The point defect Zn_Al in L21 Co2FeAl (1 out of 8) was studied in r2SCAN meta-GGA, where its unit-cell edge length a equals 5.659 Å, its average of the 8 shortest interatomic distances from the doping site equals 2.461 Å and its relative change in mean atomic volume equals -0.001 %.
Within r2SCAN meta-GGA, Mg14 Sn1 Y1 [Amm2, no. 38] is found to have a unit-cell edge length a of 10.38 Å, a b of 6.312 Å and a unit-cell edge length c of 11.35 Å.
Within r2SCAN meta-GGA, the point defect Bi_Te in Cs2 F4 O1 Te1 [Cmcm, no. 63] (1 out of 4) is found to have a unit-cell edge length a of 6.737 Å, a b of 14.48 Å, a unit-cell edge length c of 7.221 Å, a mean nearest-neighbor distance d_NN of the dopant site of 2.135 Å and a relative change in mean atomic volume of 0.575 %.
Within r2SCAN meta-GGA, ordered Sn0.1875Ge0.4375Si0.375 [Cm, no. 8] is found to have a unit-cell edge length a of 26.72 Å, a b of 4.065 Å and a unit-cell edge length c of 7.049 Å.
Experiment gives InAs (F-43m) a density of 5.66 g/cm³ (300 K). Within r2SCAN meta-GGA, rock-salt InAs [Fm-3m] is found to have a unit-cell edge length a of 5.684 Å, a theoretical density of 6.864 g/cm³, an avg. NN distance r_NN of 2.842 Å and a mean nearest-neighbour (NN) distance of indium for a coordination number of 6 of 2.842 Å.
The point defect Pb_Nb in beta-Nb2C [P-31m, no. 162] (1 out of 18) was studied in r2SCAN meta-GGA, where its unit-cell edge length a equals 5.473 Å, its unit-cell edge length c equals 4.972 Å, its average of the 3 shortest interatomic distances from the doping site equals 2.475 Å and its relative change in mean atomic volume equals 1.657 %.
Within r2SCAN meta-GGA, C2 P2 Ti3 V1 [P3m1, no. 156] is found to have a unit-cell edge length a of 3.153 Å and a unit-cell edge length c of 11.29 Å.
The point defect P_Si in Sc2 Si1 Te1 [R-3m, no. 166] (1 out of 7) was studied in r2SCAN meta-GGA, where its unit-cell edge length a equals 3.985 Å, its unit-cell edge length c equals 20.07 Å, its average of the 6 shortest interatomic distances from the doping site equals 2.697 Å and its relative change in mean atomic volume equals -0.770 %.
Within r2SCAN meta-GGA, Co3 Ni3 Pd1 [R3, no. 146] is found to have a unit-cell edge length a of 6.657 Å and a unit-cell edge length c of 6.186 Å.
The point defect Lu_Ti (11-fold site) in Sn1 Ti2 [P63/mmc, no. 194] (1 out of 24) was studied in r2SCAN meta-GGA, where its unit-cell edge length a equals 4.754 Å, its unit-cell edge length c equals 5.652 Å, its average of the 11 shortest interatomic distances from the doping site equals 3.010 Å and its relative change in mean atomic volume equals 1.630 %.
cotunnite HfO2 [Pnma, no. 62] was studied in r2SCAN meta-GGA, where its unit-cell edge length a equals 5.541 Å, its b equals 3.317 Å and its unit-cell edge length c equals 6.468 Å.
Within r2SCAN+D3(BJ), Br6 Cu1 Zr1 [C2, no. 5] is found to have a unit-cell edge length a of 6.649 Å, a b of 11.85 Å and a unit-cell edge length c of 6.456 Å.
Within DFT (PBEsol), the point defect Se_S (site 1 of 3) in Ba1 Ga1 S4 Sb1 [P21/m, no. 11] (1 out of 16) is found to have a unit-cell edge length a of 6.731 Å, a b of 6.682 Å, a unit-cell edge length c of 8.426 Å, a mean nearest-neighbor distance d_NN of the dopant site of 2.335 Å and a relative change in mean atomic volume of 0.357 %.
Au1 Bi2 Y1 [P4/nmm, no. 129] was studied in DFT (PBEsol), where its unit-cell edge length a equals 4.622 Å, its unit-cell edge length c equals 9.446 Å, its theoretical density equals 11.58 g/cm³, its avg. NN distance r_NN equals 3.094 Å and its shortest interatomic distance equals 2.977 Å.
Within r2SCAN meta-GGA, the point defect Nb_Ta (site 3 of 4) in C3 Ta4 V2 [P3m1, no. 156] (1 out of 16) is found to have a unit-cell edge length a of 3.051 Å, a unit-cell edge length c of 14.38 Å, an average of the 3 shortest interatomic distances from the doping site of 2.181 Å and a relative change in mean atomic volume of 0.096 %.
The point defect Sc_Ta in C4 Si1 Ta1 Ti6 [P-6m2, no. 187] (1 out of 4) was studied in r2SCAN meta-GGA, where its unit-cell edge length a equals 3.058 Å, its unit-cell edge length c equals 18.66 Å, its average of the 12 shortest interatomic distances from the doping site equals 3.067 Å and its relative change in mean atomic volume equals 0.911 %.